DFT results

At the PBEsol level, NbTi3O8 (space group C2/m) (-1% biaxial strain in the (001) plane) shows a unit-cell edge length a of 9.219 angstrom, a cell parameter along the b axis of 5.870 angstrom, a cell parameter along the c axis of 4.715 angstrom, a calculated density of 4.744 g/cm^3, a ⟨d<sub>NN</sub>⟩ of 1.960 angstrom and a shortest center-to-vertex distance in the Ti coordination polyhedron of 1.951 angstrom.